crystal, case, functional, remark, result
reaction [In(H₂O)₆]³⁺ + C₈H₄O₄²⁻ ⇌ [In(C₈H₅O₄)(OH)(H₂O)₄]⁺ + H₂O in aqueous solution, "ligand, in any protonation state: phthalate", ωB97M-V/C-PCM//B3LYP-D4 with no outer waters, the same calculation in ωB97M-V/SMD missed its lab check, log K for binding at 25 °C 32.8
[Cu(H₂O)₄]⁺(aq) + C₃H₆NO₃⁻(aq) ⇌ [Cu(C₃H₆NO₃)(H₂O)₂](aq) + 2 H₂O, "ligand, in any protonation state: L-serinate", r2SCAN-D4/SMD//B3LYP-D4 with 12 explicit outer waters, the same calculation in ωB97M-V/SMD missed its lab check; the method's mean absolute error on like measurements is 1.9 log units, log K for binding at 25 °C 6.9
ligand exchange reaction [Ga(H₂O)₆]³⁺ + H₂PO₂⁻ → [Ga(H₂PO₂)(H₂O)₅]²⁺ + H₂O in water, "ligand, in any protonation state: hypophosphite", r2SCAN-D4/SMD//B3LYP-D4 with 12 explicit outer waters, the same calculation in ωB97M-V/SMD missed its lab check; the method's mean absolute error on like measurements is 1.9 log units, log K for binding at 25 °C 3.5
the aqueous equilibrium [Fe(H2O)6]³⁺ + H2PO2⁻ ⇌ [Fe(H2PO2)(H2O)5]²⁺ + H2O, "ligand, in any protonation state: hypophosphite", PBE0-D3(BJ)/SMD//B3LYP-D4 with no outer waters, the same calculation in ωB97M-V/SMD missed its lab check; the method's mean absolute error on like measurements is 8.8 log units, log K for binding at 25 °C 14.6
the aqueous equilibrium [FeCl2(H2O)4]⁺ + Cl⁻ ⇌ [FeCl3(H2O)3] + H2O, -, PBE0-D3(BJ)/SMD//B3LYP-D4 with no outer waters, the same calculation in ωB97M-V/SMD missed its lab check; the method's mean absolute error on like measurements is 8.8 log units, log K for binding at 25 °C 10.7
[HfF(H₂O)₇]³⁺(aq) + F⁻(aq) ⇌ [HfF₂(H₂O)₆]²⁺(aq) + H₂O, -, ωB97M-V/SMD//B3LYP-D4 with 12 explicit outer waters, this method missed its lab check; the method's mean absolute error on like measurements is 1.8 log units, log K for binding at 25 °C 5.4; standard Gibbs free energy of reaction at 25 °C -31.0 kJ/mol
reaction of aqueous CeF₄(H₂O)₄ with F⁻ to form CeF₅(H₂O)₂⁻ and 2 H₂O, -, ωB97M-V/SMD//B3LYP-D4 with no outer waters, this method missed its lab check; the method's mean absolute error on like measurements is 8.1 log units, log K for binding at 25 °C 17.5; standard Gibbs free energy of reaction at 25 °C -99.7 kJ/mol
aqueous ligand exchange [TiF(H₂O)₅]²⁺ + F⁻ → [TiF₂(H₂O)₄]⁺ + H₂O, -, ωB97M-V/SMD//B3LYP-D4 with 12 explicit outer waters, this method missed its lab check; the method's mean absolute error on like measurements is 1.8 log units, log K for binding at 25 °C 5.4; standard Gibbs free energy of reaction at 25 °C -30.7 kJ/mol
conversion of aqueous [Co(H₂O)₆]²⁺ to [Co(CHO₂)(H₂O)₅]⁺ by uptake of CHO₂⁻ and loss of H₂O, "ligand, in any protonation state: formate", LC-ωPBE-D3(BJ)/SMD//B3LYP-D4 with no outer waters, the same calculation in ωB97M-V/SMD missed its lab check; the method's mean absolute error on like measurements is 8.8 log units, log K for binding at 25 °C 6.1
[Fe(NH₃)₃(H₂O)₃]^2+ + NH₃ <=> [Fe(NH₃)₄(H₂O)₂]^2+ + H₂O (aqueous), -, r2SCAN-D4/SMD//B3LYP-D4 with no outer waters, the same calculation in ωB97M-V/SMD missed its lab check; the method's mean absolute error on like measurements is 8.8 log units; a species may have a lower form, log K for binding at 25 °C 3.1
formation of [Fe(C₃H₂O₄)₂(H₂O)₂]⁻ from [Fe(C₃H₂O₄)(H₂O)₄]⁺ and C₃H₂O₄²⁻ in aqueous solution with release of 2 H₂O, "ligand, in any protonation state: malonate", LC-ωPBE-D3(BJ)/SMD//B3LYP-D4 with no outer waters, the same calculation in ωB97M-V/SMD missed its lab check; the method's mean absolute error on like measurements is 8.8 log units, log K for binding at 25 °C 19.7
[Cu(H₂O)₆]^2+ + C₂H₃N₃ <=> [Cu(C₂H₃N₃)(H₂O)₅]^2+ + H₂O (aqueous), "ligand, in any protonation state: 1,2,3-triazole", ωB97M-V/C-PCM//B3LYP-D4 with no outer waters, the same calculation in ωB97M-V/SMD missed its lab check, log K for binding at 25 °C 4.9